Simulation summary

With r2SCAN, we obtain for ZrCu₂Si₂ (I4/mmm) a shear modulus of 77 GPa and a Young's modulus of 198 GPa.

Calculations on fct CoPt with r²SCAN, from the Fermi surface yield a mean plasma frequency of 6.98 eV.

With r2SCAN, we obtain for the (113) surface plane of Ba₅O₄Te (Cmcm) a surface energy of 0.33 J/m2.

With r²SCAN+U, we obtain for NiSc₂HfO₆ (R3) (remark: the magnetic order is undecided) a magnetic moment of 0.20 μB/atom.

Calculations on the (011) surface plane of Sr₂BeTiO₅ (Imma) with r2SCAN yield a surface energy of 1.09 J/m2.

Calculations on Y₃ZrTiPt₃ (P3̄1m) with r2SCAN yield a density of 9.59 g/cm³, an energy above competing phases of 57 meV/atom, a cohesive energy of 5.97 eV/atom and a states at Fermi level of 1.03 per eV per atom.

With r²SCAN+rVV10, we obtain for Ho2OCl3 (C2/m) a density of 5.91 g/cm³ and an energy above competing phases of -4 meV/atom.

With HSE06 with spin-orbit coupling where it matters, over all directions, we obtain for SrSO₄ (Cmcm) an electron effective mass of 0.51 m_e.

Calculations on the (010) surface of CaNdAlO4 (Cmmm) (slab: large) with the study of adsorption in HSE06+D4 (starting from r²SCAN's structures) (remark: at this coverage) yield an adsorption energy of H by HSE06+D4 of 1.03 eV.

Calculations on Li4Zn3S5 (R3m) with r2SCAN yield a volume of 17.9 Å³/atom.

Calculations on ordered Tl₃CdBr₁.₅Cl₃.₅ (Cm) with r²SCAN+rVV10 yield a density of 6.19 g/cm³ and a cohesive energy of 2.86 eV/atom.

Calculations on Zr₄SnTa₂O₁₄ (C2/c) with r2SCAN yield a calculated band gap of 2.64 eV.

Calculations on In5Os(BO3)6 (P-1) with r2SCAN yield a bulk modulus of 183 GPa.

With r²SCAN+rVV10, we obtain for the (100) surface plane of ordered Sr₀.₅Ca₀.₅BeO₂ (I4̄) (remark: perhaps lowered by a distortion) a surface energy of 0.87 J/m2.

Calculations on Ti3O3(AsO4)2 (C2/c) with HSE06 yield a calculated band gap of 4.89 eV.

With r²SCAN+rVV10, we obtain for Li₇BiS₂ (C2/m) a magnetic moment of 0.00 μB/atom.